According to r2SCAN on HSE06 geometries, the silicon–fluorine complex (Si_Hf–F_O) in HfZrO4 (Pc) (polar orthorhombic phase, Hf and Zr in alternate (001) planes, charge 0, spin 1/2, on the O site with 2 Hf and 1 Zr at a mean 2.11 Å, about C1 symmetry, nucleus: O with 1 Si at 1.72 Å, 2 Zr at 2.28 to 2.30 Å and 1 Hf at 2.34 Å, 1.72 Å from the atom with the most spin) (remark: this charge is never the stable one; in a test radical the isotropic part was over 25% off the all-electron value) has an isotropic ¹⁷O hyperfine constant A_iso of -60.1 MHz and a ¹⁷O dipolar hyperfine coupling T (A∥ = a_iso + 2T) of -7.65 MHz.
According to PBEsol ΔSCF on r2SCAN geometries, Bi on In's site in zinc-blende InP (F-43m) (charge +2, atom: In with 4 P at 2.54 to 2.62 Å, 4.2 Å from the defect) (remark: such values missed their lab check, which had only other elements; one k-point can split like atoms by about 0.3 eV) has an In 3d core-level shift relative to the perfect crystal of 0.50 eV.
According to B3LYP-D4/C-PCM with no outer waters, aqueous [Pb(H3SiO4)2(H2O)2] (distorted seesaw, singlet, ligand bound by 2 O, protonated at O ×6; ligand, in any protonation state: silicate) has a r(O–H) for the most positive H of 0.970 Å, a zero-point energy of 377.8 kJ/mol and a CN_Pb of 4.
According to harmonic transition-state theory on rev-vdW-DF2, the decomposition of adsorbed Ti(CH3)Cl3 to adsorbed Ti(CH2)Cl3 and adsorbed H on silicon-terminated C54 TiSi2(111) with 17.6 preadsorbed titanium atoms per square nanometer (cell cross-section 1.36 nm^2) (remark: this method missed its lab check on clean surfaces' barriers; the program warned about an electronic state; it may split as it lands; may be too fast, as any rise to the separated fragments isn't counted) has a decadic logarithm of the forward rate coefficient in s⁻¹ at 200 °C of 9.8, a decadic logarithm of the forward rate coefficient in s⁻¹ at 300 °C of 10.3 and a decadic logarithm of the forward rate coefficient in s⁻¹ at 400 °C of 10.7.
At the r²SCAN level, an O atom (bonded to 1 In and 3 Zn; 2.78 Å from the defect) at an O vacancy holding one H (charge -1; as H on metal; the missing O was bonded to 1 In and 3 Zn; nearest metals Zn at 1.5 Å, Zn at 1.9 Å, In at 2.2 Å, Zn at 2.7 Å and Zn at 2.9 Å) in amorphous ternary oxide containing indium and zinc in a mole ratio of 1 to 3 (remark: such values missed their lab check; a learned potential made the glass; it may ionize in a larger cell; metals trap two of the electrons, and in HSE06 such forms are almost never as stable as charge +1) shows a ¹⁷O QCC (C_Q) of -2.39 MHz and an asymmetry parameter η of the electric field gradient tensor of 0.62.
According to HSE06, the silicon–calcium complex (Si_Hf–Ca_Hf) in monoclinic HfO2 (charge -1, spin 1/2, about C1 symmetry, nucleus: Hf with 7 O at 2.02 to 2.33 Å, 3.54 Å from the atom with the most spin) (remark: this charge is never the stable one) has a Voronoi spin population of the atom of -0.001 electrons and a d-orbital spin population in the atom's PAW sphere of -0.002 electrons.
According to r2SCAN+rVV10, the etch step (*Si)(*SiH)2Si• + SF4(g) → (*Si)(*SiH)2SiF + SF3(g) (the dangling bond taking F from SF4) on Si(110) surface with each topmost Si atom bonded to one H atom (supercell cross-section 1.25 nm²) (remark: not checked against measurements; a structure isn't fully relaxed) has an E_rxn (non-interacting products minus non-interacting reactants) of -1.73 eV and an energy required to desorb the volatile reaction product of 0.21 eV.
According to r²SCAN, an O atom (bonded to 1 In, 1 Ga and 2 Zn; 2.62 Å from the defect) at an O vacancy with one H 4.0 Å away (charge +1; as H on metal; the missing O was bonded to 1 In and 2 Zn; the metals nearest to the vacant site are Zn at 1.8 Å, In at 2.2 Å, Zn at 2.3 Å, In at 2.8 Å and Ga at 3.1 Å) in a-InGaZnO4 cooled at a rate of 270 × 10¹² K/s (remark: such values missed their lab check; a learned potential made the glass; includes a lasting rearrangement of the glass; the sign means little, as η is near 1) has a ¹⁷O QCC (C_Q) of -3.24 MHz and an asymmetry parameter η of the electric field gradient tensor of 0.94.